Computed values

According to LAK, HgMg3Te3Se (R3m) has a formation energy per atom of -0.8 eV/atom.
At the MS1 level, tetragonal TiAg2In (P4mm, no. 99) shows a formation energy per atom of -0.1 eV/atom.